r²SCAN predicts that tetragonal Sn3STe2 (space group I4/mmm, No. 139) has a mean atomic volume of 29.8 Å3/atom.

Stillinger-Weber (force field) gives orthorhombic ordered Cd0.5Hg0.5Se (space group Pmn2_1, No. 31) a compression modulus of 53 GPa.

PET-OMat-S (machine-learned potential) gives monoclinic Hf2Zr2AuCu (space group C2/m, No. 12) (-1.5% (010) biaxial strain) a mean atomic volume of 19.8 Å3/atom.

LDA predicts that tetragonal ordered Rb0.5Li0.5PbCl3 (space group P4/mmm, No. 123) has a cell parameter a of 5.486 Å, a c-axis lattice parameter of 11.00 Å, a calculated density of 3.608 g cm⁻³ and a mean distance to the closest neighbouring atom of 2.967 Å.

GGA-PBEsol gives Cu2GaAlO4 (space group P2/m) a Hill shear modulus of 70.72 GPa, a Hill-averaged Young's modulus of 186.9 GPa, a Poisson's ratio from the Hill-averaged bulk and shear moduli of 0.321, a polycrystalline longitudinal sound velocity of 6.852 km/s and a polycrystalline transverse sound velocity of 3.515 km/s.

GGA-PBEsol predicts that monoclinic Co3NiGe2 (space group Pm, No. 6) (+4.5% shear, axes [100] and [010]) has a mean distance to the closest neighbouring atom of 2.339 Å, a shortest center-to-vertex distance in the Co coordination polyhedron of 2.312 Å and a longest Co–neighbour distance in the first coordination sphere of 2.837 Å.

PBE+D3 predicts that tetragonal Mg6Zn2CN (space group P4/mmm, No. 123) (+1.6% (100) biaxial strain) has a D(E) averaged from about 0.2 eV below to about 0.2 eV above E_F of 0.330 states/eV per atom.

PET-OMat-S (machine-learned potential) predicts that CoNiSi2 (space group P4/mmm) (-2.4% biaxial strain in the (100) plane) (remark: without LO-TO splitting) has a top zone-centre optical mode of 379 cm^-1.